We ran r2SCANh on Bi<sub>2</sub>CuFeO<sub>6</sub> (bismuth copper iron oxide) (P2<sub>1</sub>/c, monoclinic) and found that its formation energy from the elements is -1.2 eV per atom.
When Na<sub>3</sub>BS<sub>3</sub> (C2/c, monoclinic) is calculated with r²SCAN, the formation energy from the elements is -1.1 eV per atom.